Compound & Symmetry & Method & Result \\
\hline
Pt9InAl2 & P4/mmm & r²SCAN & Pt 5d electron count per atom (filled states) 9.0; DOS-weighted average of E − EF over occupied Pt 5d states -3.45 eV; In 5s electron count per atom (filled states) 1.2; DOS-weighted average of E − EF over occupied In 5s states -6.20 eV; In 5p electron count per atom (filled states) 2.1; DOS-weighted average of E − EF over occupied In 5p states -4.73 eV \\
NbAgO3 & Pbcm & r²SCAN & Ag 4d electron count per atom (filled states) 9.9; mean energy of the filled silver 4d states measured from the valence band edge -1.28 eV; Nb 4d electron count per atom (filled states) 2.6; mean energy of the filled niobium 4d states measured from the valence band edge -4.46 eV; O 2p electron count per atom (filled states) 4.9; mean energy of the filled oxygen 2p states measured from the valence band edge -3.11 eV \\
Ir9Ru2Fe & P4/mmm & r²SCAN & Fe 3d electron count per atom (filled states) 6.5; DOS-weighted average of E − EF over occupied Fe 3d states -3.59 eV; Ru 4d electron count per atom (filled states) 7.2; DOS-weighted average of E − EF over occupied Ru 4d states -3.43 eV; Ir 5d electron count per atom (filled states) 7.8; DOS-weighted average of E − EF over occupied Ir 5d states -3.84 eV \\
InPd4Ba2Sb3 & P-4m2 & r²SCAN & In 5p electron count per atom (filled states) 2.1; Sb 5s electron count per atom (filled states) 1.7; DOS-weighted average of E − EF over occupied Sb 5s states -9.60 eV; Sb 5p electron count per atom (filled states) 3.8; DOS-weighted average of E − EF over occupied Sb 5p states -3.01 eV \\
LaNiPdZn & R3m & r²SCAN & La 5d electron count per atom (filled states) 2.3; DOS-weighted average of E − EF over occupied La 5d states -2.32 eV; La 4f electron count per atom (filled states) 0.2; DOS-weighted average of E − EF over occupied La 4f states -1.97 eV; Ni 3d electron count per atom (filled states) 9.0; DOS-weighted average of E − EF over occupied Ni 3d states -1.53 eV \\
PtRh3Sc4 & R-3m & r²SCAN & Sc 3d electron count per atom (filled states) 1.8; DOS-weighted average of E − EF over occupied Sc 3d states -2.89 eV; Rh 4d electron count per atom (filled states) 8.4; DOS-weighted average of E − EF over occupied Rh 4d states -2.93 eV; Pt 5d electron count per atom (filled states) 9.0; DOS-weighted average of E − EF over occupied Pt 5d states -4.24 eV \\
LaNb3O9 & C2/m & r²SCAN & La 5d electron count per atom (filled states) 1.0; mean energy of the filled lanthanum 5d states measured from the valence band edge -2.81 eV; La 4f electron count per atom (filled states) 0.2; mean energy of the filled lanthanum 4f states measured from the valence band edge -1.66 eV; Nb 4d electron count per atom (filled states) 2.4; mean energy of the filled niobium 4d states measured from the valence band edge -3.87 eV \\
Tl2RbCsCl4 & P2/m & r2SCAN+rVV10 & Tl 6p electron count per atom (filled states) 0.7; Cl 3p electron count per atom (filled states) 5.6; mean energy of the filled chlorine 3p states measured from the valence band edge -1.56 eV \\
InPd2Pr2 & P4/mbm & r²SCAN & In 5p electron count per atom (filled states) 2.1; DOS-weighted average of E − EF over occupied In 5p states -1.91 eV \\
Y4PdIn3 & P4/mmm & r²SCAN & Y 4d electron count per atom (filled states) 2.0; DOS-weighted average of E − EF over occupied Y 4d states -2.09 eV; Pd 4d electron count per atom (filled states) 9.3; DOS-weighted average of E − EF over occupied Pd 4d states -3.42 eV; In 5s electron count per atom (filled states) 1.2; DOS-weighted average of E − EF over occupied In 5s states -5.84 eV \\
Mo3Zr2Si4 & Pnma & r²SCAN & Zr 4d electron count per atom (filled states) 3.2; DOS-weighted average of E − EF over occupied Zr 4d states -2.92 eV; Mo 4d electron count per atom (filled states) 5.5; DOS-weighted average of E − EF over occupied Mo 4d states -2.94 eV; Si 3p electron count per atom (filled states) 2.8; DOS-weighted average of E − EF over occupied Si 3p states -4.09 eV \\
Ni12K2As7 & P-6 & r²SCAN & K 3p electron count per atom (filled states) 6.0; DOS-weighted average of E − EF over occupied K 3p states -14.14 eV; Ni 3d electron count per atom (filled states) 8.9; DOS-weighted average of E − EF over occupied Ni 3d states -2.05 eV; As 4s electron count per atom (filled states) 1.7; DOS-weighted average of E − EF over occupied As 4s states -12.15 eV \\
ScHfZrRh & P4mm & r²SCAN & Sc 3d electron count per atom (filled states) 1.7; DOS-weighted average of E − EF over occupied Sc 3d states -1.91 eV; Hf 5d electron count per atom (filled states) 2.9; DOS-weighted average of E − EF over occupied Hf 5d states -2.18 eV; Zr 4d electron count per atom (filled states) 3.2; DOS-weighted average of E − EF over occupied Zr 4d states -1.25 eV \\
BaLa2Ti3O10 & Cmcm & r²SCAN & Ba 5p electron count per atom (filled states) 5.9; mean energy of the filled barium 5p states measured from the valence band edge -10.20 eV; La 5d electron count per atom (filled states) 1.1; mean energy of the filled lanthanum 5d states measured from the valence band edge -2.57 eV; La 4f electron count per atom (filled states) 0.2; mean energy of the filled lanthanum 4f states measured from the valence band edge -1.45 eV \\
Mg2CoGe & P63/mmc & r²SCAN & Co 3d electron count per atom (filled states) 8.2; DOS-weighted average of E − EF over occupied Co 3d states -1.28 eV; Ge 4s electron count per atom (filled states) 1.6; DOS-weighted average of E − EF over occupied Ge 4s states -9.03 eV; Ge 4p electron count per atom (filled states) 3.7; DOS-weighted average of E − EF over occupied Ge 4p states -3.32 eV \\
PtNa2F6 & P321 & r²SCAN & Pt 5d electron count per atom (filled states) 7.4; mean energy of the filled platinum 5d states measured from the valence band edge -3.10 eV; F 2p electron count per atom (filled states) 5.6; mean energy of the filled fluorine 2p states measured from the valence band edge -3.33 eV \\
ZnPt3La2Si4 & P-4m2 & r²SCAN & La 5d electron count per atom (filled states) 2.3; DOS-weighted average of E − EF over occupied La 5d states -2.88 eV; La 4f electron count per atom (filled states) 0.2; DOS-weighted average of E − EF over occupied La 4f states -2.08 eV; Pt 5d electron count per atom (filled states) 8.9; DOS-weighted average of E − EF over occupied Pt 5d states -4.25 eV \\
Bi4Pt3RhBa2 & P-4m2 & r2SCAN+rVV10 & Bi 6s electron count per atom (filled states) 1.8; DOS-weighted average of E − EF over occupied Bi 6s states -11.35 eV; Bi 6p electron count per atom (filled states) 3.5; DOS-weighted average of E − EF over occupied Bi 6p states -3.45 eV \\
Ba2GaTaO6 & R-3m & r²SCAN & Ta 5d electron count per atom (filled states) 2.4; mean energy of the filled tantalum 5d states measured from the valence band edge -3.47 eV; O 2p electron count per atom (filled states) 5.1; mean energy of the filled oxygen 2p states measured from the valence band edge -1.92 eV \\
PtCuLi2O4 & P2/m & r2SCAN+U & Cu 3d electron count per atom (filled states) 9.2; mean energy of the filled copper 3d states measured from the valence band edge -3.75 eV; Pt 5d electron count per atom (filled states) 7.7; mean energy of the filled platinum 5d states measured from the valence band edge -4.09 eV; O 2p electron count per atom (filled states) 5.1; mean energy of the filled oxygen 2p states measured from the valence band edge -3.81 eV \\
MnBi2Cl8 & C2/m & r2SCAN+U+rVV10 & Bi 6s electron count per atom (filled states) 2.0; mean energy of the filled bismuth 6s states measured from the valence band edge -9.56 eV; Bi 6p electron count per atom (filled states) 1.8; Mn 3d electron count per atom (filled states) 5.2; mean energy of the filled manganese 3d states measured from the valence band edge -2.71 eV; Cl 3p electron count per atom (filled states) 5.5 \\
Pt8NiCo2 & C2/m & r²SCAN & Co 3d electron count per atom (filled states) 7.6; DOS-weighted average of E − EF over occupied Co 3d states -2.81 eV; Ni 3d electron count per atom (filled states) 8.7; DOS-weighted average of E − EF over occupied Ni 3d states -2.01 eV; Pt 5d electron count per atom (filled states) 9.0; DOS-weighted average of E − EF over occupied Pt 5d states -3.57 eV \\
SnMn2Te4 & Pnma & r2SCAN+rVV10 & Mn 3d electron count per atom (filled states) 5.4; DOS-weighted average of E − EF over occupied Mn 3d states -3.61 eV; Sn 5s electron count per atom (filled states) 1.4; DOS-weighted average of E − EF over occupied Sn 5s states -8.59 eV; Sn 5p electron count per atom (filled states) 2.3; Te 5s electron count per atom (filled states) 1.8 \\
MnTa2NbS8 & Pmm2 & r2SCAN+rVV10 & Mn 3d electron count per atom (filled states) 5.5; DOS-weighted average of E − EF over occupied Mn 3d states -3.00 eV; Ta 5d electron count per atom (filled states) 3.8; Nb 4d electron count per atom (filled states) 4.0; S 3p electron count per atom (filled states) 4.4; DOS-weighted average of E − EF over occupied S 3p states -3.31 eV \\